Simulation summary

GGA-PBEsol gives AgCd2GaS4 (I-42m) a ΔEf of -0.57 eV atom⁻¹.
rVV10 gives Al2Te5 (Cmc21) a ΔEf of -0.30 eV atom⁻¹.
r²SCAN predicts that KVTe3 (C2221) has a ΔEf of -0.62 eV atom⁻¹.
r2SCAN-L predicts that Ta2Mo2S7Se (P3m1) (remark: doubtful: it includes the strain energy of another functional's geometry) has a ΔEf of -1.04 eV atom⁻¹.
GGA-PBEsol predicts that PdCu3 (P63/mmc) has a ΔEf of -0.08 eV atom⁻¹.
r2SCAN+rVV10 predicts that Hf2Zr2As (P-3m1) has a ΔEf of -0.34 eV atom⁻¹.
AM05 predicts that Mg3TeS2 (Cmc21) has a ΔEf of -1.15 eV atom⁻¹.
rev-vdW-DF2 predicts that ZrNbSn2Sb2 (P4mm) has a ΔEf of -0.33 eV atom⁻¹.
PET-OMat-S (machine-learned potential) gives Sc4Mo2AsTe (Cmmm) (remark: doubtful: it relaxed to a cell whose proportions differ from the given one's by over 8%) a ΔEf of 0.13 eV atom⁻¹.
MS2 predicts that NaY2AgSe4 (P2/m) (remark: doubtful: it includes the strain energy of another functional's geometry) has a ΔEf of -1.53 eV atom⁻¹.
MACE-MPA-0 (machine-learned potential) predicts that LaZnSi (Imma) has a ΔEf of -0.58 eV atom⁻¹.
LDA gives BaIr (R-3m) a ΔEf of -0.13 eV atom⁻¹.
r²SCAN predicts that Mg3AlN3 (P4/mmm) has a ΔEf of -0.68 eV atom⁻¹.
SevenNet-0 (machine-learned potential) predicts that Ge5Si2C (P3m1) has a ΔEf of 0.23 eV atom⁻¹.
GGA-PBEsol gives Cs3SbF6 (R3) a ΔEf of -2.62 eV atom⁻¹.
r2SCAN+rVV10 gives MnIr2 (Cmmm) a ΔEf of -0.26 eV atom⁻¹.
SevenNet-l3i5 (machine-learned potential) gives Ba3SrAu4Sn2 (C2) a ΔEf of -0.74 eV atom⁻¹.
PBEsol+D3 predicts that MgZn2S2Te (Imm2) (remark: doubtful: it includes the strain energy of another functional's geometry) has a ΔEf of -0.78 eV atom⁻¹.
r²SCAN gives Cs2GaCl5 (I4mm) a ΔEf of -1.88 eV atom⁻¹.
vdW-DF-cx gives IrCuZn4Si2 (P-6m2) a ΔEf of -0.15 eV atom⁻¹.
LDA gives RbLiZnSe2 (I-4m2) a ΔEf of -1.10 eV atom⁻¹.
PET-OMat-S (machine-learned potential) gives rubidium hexachlorostannate (P-3m1) a ΔEf of -1.65 eV atom⁻¹. Experimentally, Rb2SnCl6 (Fm-3m) has a formation enthalpy of -1529 kJ/mol (single crystal, 298 K).
r²SCAN gives Ba2AuN (R3m) a ΔEf of -0.71 eV atom⁻¹.
HSE gives Ta7Mo (Cmmm) a ΔEf of -0.06 eV atom⁻¹.
r²SCAN gives HfSnGe2O8 (P2/m) a ΔEf of -2.25 eV atom⁻¹.
MACE-MPA-0+D3(BJ) (machine-learned potential) gives Hf2N2S (Immm) a ΔEf of -1.87 eV atom⁻¹.
GGA-PBEsol gives ZrTiZn4 (F-43m) a ΔEf of -0.27 eV atom⁻¹.
GGA-PBEsol predicts that Ti6In2O (P4/mmm) has a ΔEf of -0.77 eV atom⁻¹.
r²SCAN gives Ba3CaSe4 (Pm-3m) a ΔEf of -2.30 eV atom⁻¹.
MACE-MPA-0 (machine-learned potential) gives W3Mo (Pm-3n) a ΔEf of 0.16 eV atom⁻¹.
r²SCAN gives Na2InBiCl6 (R3) a ΔEf of -1.50 eV atom⁻¹.
PET-OMat-S (machine-learned potential) predicts that Cs2HgBr (Cmcm) has a ΔEf of -1.07 eV atom⁻¹.